| crystal | symmetry | theory | fully quasiharmonic direction-averaged coefficient of linear thermal expansion at room temperature (r²SCAN+U) [×10⁻⁶ K⁻¹] | proportion of the positive part of the thermal expansion coefficient α at room temperature cancelled by phonons with Grüneisen parameter γ < 0, from r2SCAN with a Hubbard U correction [%] | r2SCAN+U lattice thermal conductivity divided by linear CTE at room temperature [MW/m] |
|---|---|---|---|---|---|
| Pt2TiO6 | P42/mnm | r2SCAN+U | 3.3 | 10 | 9.16 |